According to r2SCAN meta-GGA, the V_Zr[0] defect in monoclinic zirconia in #14 (zirconium-rich, 24 atoms/cell) has a defect formation energy of 17.3 eV.